Calculations on TlTa(AsO4)2 in P-3m1 with r2SCAN shifted to the HSE06 gap yield a n(E ⊥ c) at 589 nm of 1.85 and a n (E ∥ c, λ = 589 nm) of 1.88. Calculations on Cs2CeAg2Se4 in C2/m with r2SCAN+rVV10 shifted to the HSE06 gap yield a refractive index n for 589 nm light polarised at 43° to the c axis of 2.48, a refractive index nb at 589 nm of 2.68 and a RI at 589 nm (vibration direction 25° from a) of 2.92.